Simulation summary

We ran HSE06 ΔSCF on r2SCAN+rVV10 geometries on a surface Ga atom (bonded to 3 O, and to Cl of the adsorbate; 0.2 Å below the adsorbate-free surface's top heavy atom) beside reacted AlMe2Cl (split into CH3AlCl (on Ga and O) and CH3 (on Ga)) on bare (010) β-Ga2O3 (coverage 0.73 per nm²) (remark: its lab check passed, but had no case like this; the surface is metastable, as it has a lower form; its calibration, in a metal, may not carry over; other products may be lower) and found that its Ga 2p3/2 binding energy (referenced to the vacuum level of the adsorbate-free surface, calibrated to one measured line) is 1123.33 eV.